{"compound": "Na3GdMn3O3(AsO4)3", "space_group": "P63/m", "method": "r2SCAN+U", "density of states effective mass for electrons [m_e]": 3.7, "effective density of states in the conduction band at room temperature [per cm³]": 1.8e+20, "energy distance to the next-lowest conduction band with the same spin orientation [eV]": 0.00, "opposite-spin CB edge relative to the overall CB minimum [eV]": 1.39, "effective mass (holes) [m_e]": 5.6, "hole density-of-states effective mass [m_e]": 4.9}
{"compound": "NaScVCl6", "space_group": "P-31c", "method": "r2SCAN+U", "magnetisation μ_0M [T]": 0.16}
{"compound": "MgHfTa", "space_group": "Cmme", "method": "DFT (r2SCAN)", "imaginary part of the interband dielectric function at 3 eV": 13, "imaginary part of the interband dielectric function at 5 eV": 8.2}
{"compound": "Ba2Ca4Ni", "space_group": "I4/mmm", "method": "DFT (r2SCAN)", "Ba atomic magnetic moment μ(Ba) [Bohr magnetons]": 0.05, "Ni atomic magnetic moment μ(Ni) [Bohr magnetons]": 0.11}